PBEsol predicts that monoclinic BaSrPbS4 in P2_1/m has a median energy of the optical transitions of 4.991 eV and a hole mass (harmonic mean over directions) of 0.448 m_e.
PBEsol predicts that cubic RhPS in P2_13 has a median energy of the optical transitions of 3.462 eV.
HSE06 gives rhombohedral BaGa2B2O7 in R32 a median energy of the optical transitions of 13.03 eV.
rev-vdW-DF2 gives rhombohedral CaSnGeP2 in R3m a median energy of the optical transitions of 2.578 eV and an energy of mixing from CaGe2P2 and CaSn2P2 in the R-3m structure of 3.396 meV/atom.
evGW0@PBEsol gives Os4Si3Ge in R3 a median energy of the optical transitions of 3.783 eV.
revPBE0 gives Ag4TiTe4 in I-42m a median energy of the optical transitions of 4.675 eV.
PBE0 gives rhombohedral Rh4BiP3S4 in R3 a median energy of the optical transitions of 4.584 eV.
HSE06 gives monoclinic Ga5BAs6 in Pm a median energy of the optical transitions of 4.965 eV.
LDA predicts that IrRhP4 in Pc has a median energy of the optical transitions of 3.745 eV and an energy of mixing from RhP2 and IrP2 in the P21/c structure of -0.620 meV/atom.
HSE06+BSE gives tetragonal Tl2CdTiO4 in I-4 a median energy of the optical transitions of 5.394 eV.
PBEsol gives rhombohedral BaAlGaB2O7 in R3 a median energy of the optical transitions of 10.91 eV and an energy of mixing from BaGa2B2O7 and BaAl2B2O7 in the R32 structure of -2.308 meV/atom.
SCAN0 gives triclinic Mg4ZnSTe2Se2 in P1 a median energy of the optical transitions of 7.430 eV.